Task: estimate the DFT-HSE06 result for a (0001) film of Fe2Co3 (about 8 Å thick ({111} on the underlying cubic axes), with Mn for the outermost Co).
Answer: magnetic moment per atom 2.78 Bohr magnetons per atom

Q: What does AM05 give for a neutral Sn-on-Ca antisite (site 2 of 2) in Ca3LaSn12 (P4/mmm) (32-atom cell, from the pure elements) (remark: doubtful: it includes the strain energy of another functional's geometry)?
A: The defect formation enthalpy ΔHf is 1.99 eV.

Task: estimate the vdW-DF2 result for NiSn(11-20) (P6_3/mmc) (film thickness 13.7 Å) (remark: doubtful: it includes the strain energy of another functional's geometry).
Answer: E_surf 0.89 J/m2

Task: estimate the DFT (LDA) result for the (110) surface of SnSi3C2Ge2 (Fmm2) (4.9 Å film).
Answer: CBM depth below vacuum 4.16 eV

Task: estimate the DFT-r2SCAN result for the (001) surface of YPo (Fm-3m) (15.6 Å film).
Answer: mean nearest-neighbour (NN) spacing 3.140 Å, distance between the top and bottom atomic planes of the slab 14.04 Å and minimum interatomic distance 3.071 Å

Task: estimate the DFT-HSE06 result for ordered Ga0.75Al0.25As0.875Sb0.125 (Cm).
Answer: formation energy -0.46 eV per atom

Task: estimate the mBEEF result for In2PPt8 (Cmmm).
Answer: D(E) averaged from about 0.4 eV below to about 0.4 eV above EF 0.439 states/eV per atom

Task: estimate the DFT-PBEsol result for NiPtRh2 (P4/mmm).
Answer: D(E) averaged from about 0.4 eV below to about 0.4 eV above EF 1.441 states/eV per atom and highest spin moment of any atom 0.818 μB